Simulation summary

According to DFT (LDA), Cu₂CoI₄ (copper cobalt iodide) (Fmm2, No. 42) (+0.75% (001) biaxial strain) has a magnetic moment of 0.00 μ_B/atom.